Computed values

At the r²SCAN level, Pd4Cu3 (R3) shows a DOS near E_F (about ±0.2 eV) of 0.728 states/eV per atom. According to optB88-vdW, Ge4Sn (R3m) has a DOS near E_F (about ±0.2 eV) of 0.073 states/eV per atom.